Tris(methylcyclopentadienyl)yttrium adsorbed on a full inhibitor layer of aniline (bound by aniline + OH* → C6H6N* + H2O; 4.2 per nm²) on OH-terminated amorphous HfO$_2$ (6.7 OH nm⁻²) (1.19 nm² cell, gas at 10 Pa) was studied in transition-state theory on optB88-vdW//r2SCAN+rVV10 (remark: not checked against measurements; one patch of a glass that a learned potential made; with estimated vibrations), where its common logarithm of the fraction of sites occupied by the intact molecule at equilibrium at 250 °C, disregarding reactions equals -4.6.
The reaction HfCl4 → HfCl3* + Cl* at a full inhibitor layer of (dimethylamino)trimethylsilane (bound by SiMe3(NMe2) → SiC3H9* + C2H6N*; 0.7 per nm²) on dehydrated amorphous SiO$_2$ with 1.4 free OH groups per nm² and strained, exposed Si atoms (1.45 nm² cell, gas at 10 Pa) was studied in transition-state theory on rev-vdW-DF2//r2SCAN+rVV10 (remark: not checked against measurements; one patch of a glass that a learned potential made; the slab has a lower form; with estimated vibrations), where its log10 of the first-order rate constant for reaction of the adsorbed species, in s⁻¹, at 250 °C equals 5.4.
The reaction O-H* + Hf(MeCp)2Me(OMe) → O-Hf(MeCp)2Me* + MeOH (Hf(MeCp)2Me(OMe) = methoxo(methyl)bis(methylcyclopentadienyl)hafnium) on 4H-SiC(0001) surface with one OH group bonded to each topmost Si (0.98 nm² cell) was studied in HSE06-D3(BJ)//r2SCAN+rVV10 (remark: r2SCAN+rVV10 missed its lab check on barriers; on the hexagonally stacked one of this polytype's two terraces), where its transition-state energy relative to the adsorbed state equals 1.64 eV and its apparent activation energy relative to the separated reactants equals 0.77 eV.
The reaction TiI4 → TiI3* + I* at a full inhibitor layer of aniline (bound by aniline → C6H6N* + ½ H2; 1.9 per nm²), less one molecule per cell, on bare Ru(0001) (1.57 nm² cell) was studied in r2SCAN+rVV10 (remark: not checked against measurements; an unconfirmed saddle; other bonds change too), where its apparent activation energy relative to the separated reactants equals -5.86 eV.
Within transition-state theory on rev-vdW-DF2//r2SCAN+rVV10, the reaction O-[C4H12NSi]* + Hf(NMe2)4 → O-Hf(NMe2)3* + [C4H12NSi]NMe2 (Hf(NMe2)4 = tetrakis(dimethylamido)hafnium) at a full inhibitor layer of bis(dimethylamino)dimethylsilane (bound by SiMe2(NMe2)2 + H* → SiC4H12N* + C2H7N; 2.8 per nm²) on wz-CoO(0001) with 5.7 bridging OH nm⁻², as a model of the native oxide on cobalt (1.40 nm² cell, gas at 10 Pa) (remark: not checked against measurements; from a constrained structure, not a true saddle; other bonds change too; the final products' energy is unknown; this method nearly closes the oxide's gap; with estimated vibrations) is found to have a log10 of net reaction events per site per second at 150 °C, disregarding competing reactions of -54.9, a log10 of net reaction events per site per second at 250 °C, disregarding competing reactions of -45.5 and a log10 of net reaction events per site per second at 350 °C, disregarding competing reactions of -39.0.
Within r2SCAN+rVV10, the reaction MoO2(acac)2 → MoO2(acac)* + acac* (MoO2(acac)2 = bis(acetylacetonato)dioxomolybdenum) on clean Cu(111) (1.48 nm² cell) (remark: crowded by its periodic images; the saddle may be that of another motion) is found to have a q$_{Bader}$ of the reacting Cu atom at the transition state of 0.21 e and a q$_{Bader}$ of the reacting Mo atom at the transition state of 2.30 e.
H2 adsorbed on a full inhibitor layer of aniline (bound by aniline + OH* → C6H6N* + H2O; 3.8 per nm²) on amorphous RuO$_2$ film on Ru(0001) bearing 3.8 OH/nm² (model of the native oxide on Ru) (1.57 nm² cell) was studied in rev-vdW-DF2//r2SCAN+rVV10 (remark: r2SCAN+rVV10 missed its lab check on layers' densities and losses; its electronic state is in doubt; one patch of a glass that a learned potential made), where its adsorption energy for molecular (undissociated) adsorption, negative if favorable equals -0.05 eV.
Within transition-state theory on rev-vdW-DF2//r2SCAN+rVV10, the reaction Mo(CO)6 → Mo(CO)5* + CO* at a full inhibitor layer of 2,2,6,6-tetramethyl-3,5-heptanedione (enol) (bound by Hthd → C11H19O2* + ½ H2; 1.7 per nm²) on bare TiN(100) (1.78 nm² cell, gas at 10 Pa) (remark: not checked against measurements; an unconfirmed saddle; its electronic state is in doubt; the product can fall back, so it assumes a further step that takes 1 s; with estimated vibrations) is found to have a log10 of net reaction events per site per second at 150 °C, disregarding competing reactions of -19.3, a log10 of net reaction events per site per second at 250 °C, disregarding competing reactions of -18.6 and a log10 of net reaction events per site per second at 350 °C, disregarding competing reactions of -18.1.
The reaction C6H6N* + NH3 → aniline + NH2* at a full inhibitor layer of aniline (bound by aniline → C6H6N* + ½ H2; 2.7 per nm²) on clean W(110) (1.48 nm² cell, gas at 10 Pa) was studied in transition-state theory on optB88-vdW//r2SCAN+rVV10 (remark: r2SCAN+rVV10 missed its lab check on layers' densities and losses), where its log10 of the reverse rate constant in s⁻¹ at 250 °C equals 12.8, its k$_B$ T² d ln k$_{des}$/dT for the gaseous product at 250 °C equals 0.85 eV, its common logarithm of k$_{des}$ in s⁻¹ for the volatile product at 250 °C equals 11.4 and its log10 of the reactive sticking coefficient at 250 °C equals -9.5.
Within r2SCAN+rVV10, MoCl5 adsorbed on a full inhibitor layer of trimethoxy(propyl)silane (bound by Si(nPr)(OMe)3 + H* → SiC5H13O2* + CH4O; 2.3 per nm²), less one molecule per cell, on hydroxylated m-ZrO$_2$(-111) with 4.5 bridging OH/nm² (1.33 nm² cell) (remark: not checked against measurements) is found to have an adsorption energy for molecular (undissociated) adsorption, negative if favorable of -1.62 eV.
Within RPBE//r2SCAN+rVV10, the reaction C4H10O3P* + H2 → BuPO3H2 + H* at a full inhibitor layer of butylphosphonic acid (bound by BuPO3H2 → PC4H10O3* + ½ H2; 5.9 per nm²) on clean Mo(110) (1.54 nm² cell) (remark: r2SCAN+rVV10 missed its lab check on layers' densities and losses; a higher saddle may lie on the way; a lower path may exist; other bonds change too) is found to have an apparent activation energy relative to the separated reactants of 1.56 eV and a highest barrier measured from an on-path minimum of 1.27 eV.
Within ωB97M-V//r2SCAN+rVV10, the reaction HfCl4 → HfCl3* + Cl* at a full inhibitor layer of aniline (bound by aniline → C6H6N* + H*; 2.7 per nm²), less one molecule per cell, on bare amorphous Al$_2$O$_3$ surface (1.11 nm² cell) (remark: not checked against measurements; one patch of a glass that a learned potential made) is found to have an apparent activation energy relative to the separated reactants of -1.05 eV, a transition-state energy relative to the adsorbed state of 0.99 eV, a shift of the transition-state energy by the inhibitor, inhibited less uninhibited surface, each at its best site of 1.66 eV and a ΔE$_r$ for forming the adsorbed products from the non-interacting reactants of -2.06 eV.
The reaction Ru(acac)3 → Ru(acac)2* + acac* (Ru(acac)3 = tris(acetylacetonato)ruthenium) on clean Pt(111) (1.67 nm² cell) was studied in optB88-vdW//r2SCAN+rVV10 (remark: not checked against measurements; a structure isn't fully relaxed; its electronic state is in doubt), where its adsorbed-product state energy with respect to the isolated reactants (with annealing of the surface) equals -2.20 eV.
Within RPBE//r2SCAN+rVV10, the reaction C4H9S* → C4H9* + S* at a full inhibitor layer of butanethiol (bound by BuSH → C4H9S* + H*; 2.5 per nm²) on clean TiC(100) (1.21 nm² cell) (remark: r2SCAN+rVV10 missed its lab check on layers' densities and losses) is found to have an activation energy barrier of 0.76 eV.
Within transition-state theory on optB88-vdW//r2SCAN+rVV10, the reaction Ru(acac)(CO)2* + H2 → RuH(CO)2* + Hacac on amorphous Ta2O5 with 4.7 OH per nm², carrying the product of O-H* + Ru(acac)2(CO)2 → O-Ru(acac)(CO)2* + Hacac (1.27 nm² cell, gas at 10 Pa) (remark: not checked against measurements; a lower path may exist; one patch of a glass that a learned potential made; the precursor's own reaction is doubtful; the reference surface relaxed to a lower form; the slab has a lower form) is found to have a log10 of net reaction events per site per second at 150 °C, disregarding competing reactions of -16.6, a log10 of net reaction events per site per second at 250 °C, disregarding competing reactions of -12.8, a log10 of net reaction events per site per second at 350 °C, disregarding competing reactions of -10.2 and a log10 of net reaction events per site per second at 450 °C, disregarding competing reactions of -8.4.
Within r2SCAN+rVV10, the reaction [C6H5N]H* + CoCp(CO)2 → [C6H5N]Co(CO)2* + CpH (CoCp(CO)2 = dicarbonyl(cyclopentadienyl)cobalt) at a full inhibitor layer of aniline (bound by aniline → C6H6N* + ½ H2; 2.0 per nm²), less one molecule per cell, on clean Co(0001) (1.47 nm² cell) (remark: not checked against measurements; other bonds change too) is found to have an apparent activation energy relative to the separated reactants of -1.07 eV, a transition-state energy relative to the adsorbed state of 1.66 eV and a ΔE$_r$ for forming the adsorbed products from the non-interacting reactants of -2.12 eV.